Calculated properties

Task: estimate the PBEsol result for AlFeOsTi (F-43m) (under biaxial strain of +2.4% in the (001) plane).
Answer: average DOS within approximately ±0.2 eV of the Fermi level 0.827 states/eV per atom, mean Fermi velocity ⟨vF⟩ 2.564 10⁵ m/s, spin polarization around the Fermi energy -59.61 %, maximum site-projected spin moment 0.897 μ_B, E_MAE (easy axis > 0) -0.157 meV per atom and Ku -1.876 MJ/m³

Task: estimate the PBEsol result for InTiBr6 (R-3).
Answer: V/N 27.6 A^3/atom

Task: estimate the DD-RSH-CAM result for hexagonal WO3 (P6/mmm).
Answer: calculated direct band gap 2.780 eV
Experimentally, WO3 (P21/c) has a smallest direct gap of 3.5 eV (direct optical gap, photoelectrochemical).

Q: What does rMS-RPBEl give for CuAu-ordered CuInS2 (P-4m2) (-1.6% biaxial strain in the (001) plane)?
A: The calculated direct band gap is 0.190 eV.
In experiments on unstrained CuInS2 (tetragonal, I-42d), the band gap is 1.5 eV (direct).